## rhombohedral RuAu4 in R-3m, no. 166, (0001) in-plane biaxial strain of +0.75%
DFT (PBE) results
density of states within about 0.2 eV of the Fermi energy: 0.668 states/eV per atom
electron spin polarization in an energy window around E_F: 1.10 %
maximum atom-resolved spin moment: 0.940 Bohr magnetons
half-trace of the in-plane stress tensor (compression negative): 1.546 GPa